Calculated properties

- transition state for the gas-phase ligand-exchange reaction MoO$_2$Cl$_2$ + BBr$_3$ → MoO$_2$BrCl + BBr$_2$Cl, S = 0 pathway, step 1 of 2: ωB97X-D3(BJ) B–Cl distance (bond formed in the reaction) 2.32 Å, Mayer bond order (MBO) of the B–Cl bond created during the reaction 0.41
- monoclinic ZrO2 (P21/c), Nb on Zr's site next to interstitial H, charge -1, spin 1/2, about C1 symmetry, nucleus: H with 1 Nb at 1.77 Å and 1 Zr at 2.25 Å, part of the defect, 1.77 Å from the atom with the most spin: DD-PBE0 on HSE06 geometries ¹H isotropic hyperfine coupling constant -39.1 MHz, axial component b of the ¹H hyperfine tensor (with A∥ = a + 2b) 8.77 MHz, site spin magnetisation (Voronoi-cell integration) -0.004 electrons
- RuO4 adsorbed on Ru(10-15) precovered with 8.9 NH per nm², 1.35 nm² cell: optB88-vdW//rev-vdW-DF2 (remark: the same calculation in rev-vdW-DF2 missed its lab check on clean surfaces; the layer rearranges into a higher form than its reference, and a lower one may exist; it may split as it lands) change in adsorption energy relative to the clean surface (positive = weaker binding) 2.08 eV
- (001)-oriented monoclinic HfO$_2$ after surface hydroxylation (7.6 × 10¹⁴ OH/cm² in bridging sites), surface O atom (bonded to 2 Hf, and to Zr of the adsorbate; 0.5 Å below the adsorbate-free surface's top heavy atom; one of 2 alike) beside the adsorbed product of the step O-H* + ZrCp(NMe2)3 → O-Zr(C5H5)(NMe2)2* + HNMe2, surface concentration Γ = 0.95 nm⁻²: PBEsol ΔSCF on r²SCAN+rVV10 geometries (remark: its lab check passed, but had no case like this; the product may have lower forms) E$_B$(O 1s) (adsorbate-free surface E$_{vac}$ = 0, calibrated to one experimental line) 535.02 eV, O 1s binding energy shift relative to the substrate peak -0.39 eV
- gaseous Ru(EtCp)Me(CO)2, name: dicarbonyl(ethylcyclopentadienyl)(methyl)ruthenium: binary-encounter-Bethe (BEB) theory on G0W0 levels//ωB97X-D3(BJ) (remark: not checked against measurements) peak electron-impact total ionization cross section (TICS) 33.2 Å², electron ionization (EI) cross-section peak energy 76 eV
- a 6-atom In cluster on α-cristobalite SiO2(101) with 2.4 OSiMe3 and 2.4 OH per nm², lowest heaped or upright form: r²SCAN+rVV10 (remark: may include a change of the surface itself) shortest In-In distance in the cluster 2.86 Å, minimum distance to surface H atoms 2.73 Å, overall charge state of the cluster from Bader charge analysis 0.19 e, net spin magnetization of the cluster by Hirshfeld partitioning 0.0 Bohr magnetons, adhesion energy from a single-point free-cluster reference at the supported geometry (positive if bound) 0.67 eV
- O adatom on Mo(110) precovered with 5.3 I atoms per nm², surface cell area 1.12 nm²: rev-vdW-DF2 minimum bond length from adsorbed-species oxygen to surface molybdenum 2.02 Å
- Si(001)-(2×1) surface terminated with hydrogen except at the reaction site, gain peak (mostly the Si-H stretch of SiH bonded to two Si) in the infrared difference spectrum (after less before, reacting groups only, field normal to the surface, 20 cm-1 line width) of the step Cl* + H* → HCl(g) (with both atoms from the first of two neighbouring top atoms that aren't dimerised (SiH-Cl and SiH-H); each site atom also has an outer H), cell area 2.4 nm²: r²SCAN+rVV10 (remark: not checked against measurements; the product may have lower forms) ΔI$_{IR}$ gained per cell (equal-height single line) 11 km/mol
- α-Al2O3 (R-3c), Ca on Al's site next to a vacancy of O, charge 0, spin 1/2, about C1 symmetry, nucleus: Al with 5 O at 1.83 to 1.96 Å, with the most spin: DD-PBE0 on HSE06 geometries site spin magnetisation (Voronoi-cell integration) 0.270 electrons
- ordered Hf$_{0.5}$Zr$_{0.5}$O$_2$ (Pc), Ti replacing Hf complexed with La replacing Hf, polar orthorhombic phase, Hf and Zr in alternate (001) planes, charge -1, atom: O with 1 Ti at 1.81 Å, 1 Zr at 2.22 Å and 1 La at 2.44 Å, 1.8 Å from the defect: PBEsol ΔSCF on r²SCAN geometries (remark: such values missed their lab check) ΔE$_B$(O 1s) relative to the same site in the perfect lattice -0.18 eV, O 1s BE shift referenced to the mean over O sites in the pristine host -0.41 eV
- amorphous In-Ga-Zn-O (In:Ga:Zn = 1:3:2), Ga atom (bonded to 5 O; 3.15 Å from the defect) at interstitial H (charge -1; as a hydroxyl; nearest metals Zn at 2.7 Å, Ga at 2.7 Å, Ga at 2.9 Å, In at 2.9 Å and Ga at 3.2 Å): HSE06 on r²SCAN geometries (remark: such values missed their lab check; a learned potential made the glass; metals trap two of the electrons, and in HSE06 such forms are almost never as stable as charge +1) C_Q (e²qQ/h) of ⁷¹Ga 13.3 MHz
- interstitial O near the a-ZrO$_2$/a-Al$_2$O$_3$ interface, a-Al$_2$O$_3$, 0.2 Å from interface 2, neighbours 1 Al + 1 O + 2 Zr at q = 0, 1 Al + 2 Zr at q = -2: TASK (remark: one site in one model; shallow levels aren't counted) stable charge state at the VBM of amorphous ZrO$_2$ 0.00 e, defect charge state with the Fermi level at the conduction band edge of amorphous ZrO$_2$ -2 e
- amorphous In-Ga oxide (In:Ga = 1:1), O atom (neighbours In at 2.06 Å (which has 5 O), In at 2.10 Å (5 O), In at 2.17 Å (5 O); 2.94 Å from the defect) at interstitial H (charge -1; as H on metal; nearest metals In at 1.8 Å, In at 2.0 Å, Ga at 3.1 Å, Ga at 3.5 Å and Ga at 3.7 Å): LAK ΔSCF on r²SCAN geometries (remark: not checked against measurements; a learned potential made the glass; usually not the lowest form at this charge; without the cell's charged background, about 0.2 eV higher per unit of positive charge) O 1s core-level binding energy shift relative to the O average in the defect-free film -0.27 eV
- NbB$_2$ (P6/mmm), Mn replacing B: r2SCAN meta-GGA (remark: not checked against measurements; the ideal crystal is unstable in this method) Mn impurity formation energy, referenced to bulk Mn and bulk B 2.14 eV
- amorphous InGaZnO$_4$ quenched at 3 K/ps, In atom (bonded to 5 O; 3.59 Å from the defect) at an O vacancy holding one H (charge -1; as H on metal; the missing O was bonded to 2 In and 1 Zn; nearest metals In at 1.8 Å, In at 1.9 Å, Zn at 2.2 Å, Ga at 3.3 Å and Zn at 3.5 Å): r2SCAN meta-GGA (remark: not checked against measurements; a learned potential made the glass; it may ionize in a larger cell; metals trap two of the electrons, and in HSE06 such forms are almost never as stable as charge +1; without the cell's charged background, about 0.2 eV higher per unit of positive charge; with the core hole its sign may differ) initial-state In 1s core-level binding energy shift relative to the In average in the defect-free film -0.47 eV, ΔE$_B$(In 1s, initial state) with respect to the same site in the defect-free cell -0.23 eV
- the gas-phase dissociation MgCl(NiPr2)⁻ → MgCl⁻ + NiPr2: ωB97M-V//ωB97X-D3(BJ) (remark: not checked against measurements) energy change on dissociation at 0 K 1.91 eV
- the gas-phase dissociative ionization e⁻ + Ni(vtms)(CO)3 → Ni(CO)3⁺ + SiMe3(vinyl) + 2 e⁻, vtms: vinyltrimethylsilane: B2GP-PLYP-D3(BJ)//ωB97X-D3(BJ) (remark: not checked against measurements; the double hybrid and the other functionals disagree) thermochemical threshold at 0 K 10.86 eV
- near-interface As dangling bond backed by Al, Ga and In (one each) in an Al$_2$O$_3$ on As-terminated In$_{0.5}$Ga$_{0.5}$As(001) stack, 1.0 Å into the In0.5Ga0.5As from interface 2, the lower As-terminated (001) face of In0.5Ga0.5As against Al2O3, total charge 0, reaction: As-H + HCl → As-Cl + H2: HSE06 hybrid DFT (remark: one path at one site in one model; an end point may not be fully relaxed; the path dips below its end; not checked against measurements) FS energy vs. lone neutral passivated center and HCl(g) 0.95 eV
- atomic hydrogen occupying a subsurface interstice of cobalt/silicon-terminated CoSi$_2$(110), weakest-bound of 8 H_ads per cell (9.9 nm⁻²) taken to its lowest-energy H_sub site ≤ 2.15 Å deep, the rest remaining H_ads: BEEF-vdW on rescaled rev-vdW-DF2 geometries (remark: the same calculation in rev-vdW-DF2 missed its lab check on pure metals; reference state: metastable, as a structure with another adatom moved lies lower) energy referenced to hydrogen adsorbed on the surface 1.24 eV
- distorted form of the adsorbate-free c-TaN(100) surface, surface Ta atom (bonded to 5 N, and to Si of the adsorbate; 0.5 Å below the adsorbate-free surface's top heavy atom) beside intact adsorbed SiHCl3, surface concentration Γ = 0.65 nm⁻²: PBEsol ΔSCF on r²SCAN+rVV10 geometries (remark: its lab check passed, but had no case like this; the thin slab distorts; the surface is metastable, as it has a lower form; partly dissociated, with a bond stretched by over 18%; the slab is probably too thin, so it may be 0.4 eV off; its calibration, in a metal, may not carry over; at best metastable, as a reacted form is lower) Ta 4f7/2 binding energy (referenced to the Fermi level, calibrated to one measured line) 23.55 eV
- amorphous In-Ga-Zn-O (In:Ga:Zn = 1:4:1), In atom (bonded to 6 O; 3.37 Å from the defect) at an O vacancy holding one H (charge -1; as H on metal; the missing O was bonded to 1 In, 1 Ga and 2 Zn; nearest metals Zn at 1.9 Å, Zn at 2.0 Å, Ga at 2.2 Å, In at 2.2 Å and Ga at 3.4 Å): r2SCAN meta-GGA (remark: such values missed their lab check, which had only other elements; a learned potential made the glass; metals trap two of the electrons, and in HSE06 such forms are almost never as stable as charge +1; includes a lasting rearrangement of the glass; the sign means little, as η is near 1) C_Q(¹¹⁵In) -243 MHz, asymmetry parameter η of the electric field gradient tensor 0.98
- Ir(CH$_2$CHCH$_2$)$_3$ adsorbed on Ir(211) with a precoverage of 7.7 CO nm⁻², surface cell area 1.82 nm²: rev-vdW-DF2 q$_{Bader}$(ads) 0.26 e, ΔΦ$_{ads}$ -0.81 eV, largest harmonic frequency of the adsorbed species 3136 cm⁻¹
- gas-phase ligand exchange via proton transfer Zn(C$_2$H$_5$)$_2$ + (CH$_3$)$_3$CNH$_2$ → Zn((CH$_3$)$_3$CNH)(C$_2$H$_5$) + C$_2$H$_6$: ωB97M-V//ωB97X-D3(BJ) κ$_{Eck}$ at 100 °C for the highest-lying TS 9.4, κ$_{Eck}$ at 200 °C for the highest-lying TS 3.3, κ$_{Eck}$ at 300 °C for the highest-lying TS 2.2, κ$_{Eck}$ at 400 °C for the highest-lying TS 1.7
- HfN (Fm-3m), freestanding 0.9 nm thick membrane with (100) surface orientation, made, number of atomic layers N = 4: r2SCAN meta-GGA (remark: not checked against measurements) energy ΔE above the bulk crystalline phase (T = 0 K) 0.277 eV atom⁻¹, excess energy per unit nominal surface area at 0 K 1.75 J/m²
- BP (F-43m) with Si on 6.25% of the P sites (2.7×10²¹ cm⁻³), periodic array of neutral dopants, at the undoped r2SCAN lattice, no spin-orbit coupling: TASK on r²SCAN geometries (remark: the same calculation in HSE06 missed its lab check) m*$_h$,opt 0.415 mₑ, unscreened free-carrier plasma energy 2.98 eV
- thermal ALD of CuAl2 on Al-terminated θ-CuAl2(001) from [Cu(Me-amd)]2, then AlCl3, then H2, doses: 10 Pa for 2 s then 100 Pa for 10 s then 100 Pa for 10 s, with 5 s purges, Me-amd: N,N'-dimethylacetamidinate: a mean-field microkinetic model on rev-vdW-DF2 (worse than guessing on published processes) (remark: this model missed its lab check; growth from the precursor alone may be false; the precursor already loosens a ligand as it lands; the model has no sink for the precursor's carbon, so any that stays limits growth; saturation is unsure, as dense layers rebuild the surface; no growth of CuAl2, with solid C favoured; that may be false, as this functional puts deposition too far uphill; not yet steady) net growth per cycle (GPC) of Cu at 200 °C 0.031 atoms/nm²
- gas-phase ion-pair formation e⁻ + CoCp(C4H6) → CoCp⁻ + 1,3-C4H6⁺ + e⁻, ligand: butadiene: B2GP-PLYP-D3(BJ)//ωB97X-D3(BJ) (remark: not checked against measurements; the double hybrid and the other functionals disagree; a structure keeps a stray imaginary mode) thermochemical threshold at 0 K 11.37 eV
- NiCp(NO) adsorbed on Ni-terminated δ-Ni2Si(100) (axes b < a < c) precovered with 3.8 Cl per nm², surface cell area 1.05 nm²: rev-vdW-DF2 (remark: the layer rearranges into a higher form than its reference, and a lower one may exist; an adsorbate's ring lies on the surface, and has nearly left its metal) q$_{Bader}$(ads) -0.38 e, ΔΦ$_{ads}$ -0.79 eV, largest harmonic frequency of the adsorbed species 3118 cm⁻¹
- amorphous In-Ga-Zn-O (In:Ga:Zn = 1:2:1), O atom (neighbours Ga at 1.84 Å (which has 4 O), Zn at 1.88 Å (4 O), Zn at 1.94 Å (3 O); 2.67 Å from the defect) at an O vacancy holding one H (charge -1; as H on metal; the missing O was bonded to 2 In and 1 Ga; nearest metals Zn at 1.6 Å, Ga at 1.7 Å, In at 2.3 Å, In at 2.5 Å and In at 3.7 Å): LAK on r²SCAN geometries (remark: such values missed their lab check; a learned potential made the glass; metals trap two of the electrons, and in HSE06 such forms are almost never as stable as charge +1) C_Q(¹⁷O) -4.83 MHz, asymmetry parameter η of the electric field gradient tensor 0.81
- 4H-SiC (P6$_3$mc), N replacing C complexed with N replacing C, minimum-energy configuration at every charge state: HSE06 hybrid DFT (remark: the pair may not be bound; its two charges lie on unlike sites or axes; a charge isn't stable at this strain; not checked against measurements) defect level E(+1/0) − E$_v$, hydrostatic strain with ΔV/V₀ = +1.5% 2.672 eV
- RuSi (Pm-3m), Cu solute, element-rich limits at μ$_i$ = μ$_i$(pure element) or where a vacancy formation energy reaches zero, other compounds neglected: r2SCAN meta-GGA (remark: not checked against measurements) Q$_{int}$ (equilibrium, Ru-rich, from the most stable site) 6.59 eV, Q$_{int}$ (equilibrium, Si-rich, from the most stable site) 6.32 eV
- h-BN (P63/mmc), B on N's site next to Si on B's site, at the measured lattice, charge +1, atom: B with 2 B at 1.57 Å and 1 Si at 1.85 Å, part of the defect: r2SCAN meta-GGA ground-state q$_{Bader}$(B) -1.27 e, Δq$_{Bader}$(B) relative to the pristine bulk -3.49 e